DFT results

[optB88-vdW//r2SCAN+rVV10] amorphous Ta2O5 surface bearing 4.7 OH groups per nm², reaction SiMe3(NMe2) → SiMe3* + NMe2* (SiMe3(NMe2) = (dimethylamino)trimethylsilane), supercell area of 1.27 nm² (remark: not checked against measurements; one patch of a glass that a learned potential made; the slab has a lower form): ΔE_r for forming the adsorbed products from the non-interacting reactants = -1.48 eV
[optB88-vdW//rev-vdW-DF2] elementary step SiH2* → SiH* + H* over the silicon-terminated (021) facet of C49-phase TiSi2 (axis convention a < c < b) (remark: not checked against measurements): reaction energy with each species adsorbed separately = -0.42 eV
[optB88-vdW//rev-vdW-DF2] cyclo[C(CH2)CHCHCHCH]* + * → cyclo[C(CH)CHCHCHCH]* + H* over Ir(111) (remark: not checked against measurements): reaction energy with each species adsorbed separately = 0.68 eV
[r2SCAN+rVV10] bare Ru(0001), reaction HfCl4 → HfCl3* + Cl* at a full inhibitor layer of N,N-dimethylaniline (bound by PhNMe2 → C8H10N* + ½ H2; 1.9 per nm²), less one molecule per cell,, 1.57 nm² cell (remark: not checked against measurements): ΔE_r for forming the adsorbed products from the non-interacting reactants = -3.25 eV